Simulation summary

## diamond cubic silicon (Fd$\bar{3}$m, No. 227), He interstitial defect, in the lowest form on its migration path
DFT-HSE06 results
remark: the same calculation in r2SCAN missed its lab check
elastic dipole P at charge 0, with P$_{ij}$ = P δ$_{ij}$ (positive for expansion of the host): 2.5 eV

## B2 RuAl (Pm-3m), Ga on Al's site
DFT-r2SCAN results
remark: not checked against measurements
elastic dipole P, with P$_{ij}$ = P δ$_{ij}$ (positive for expansion of the host): 0.5 eV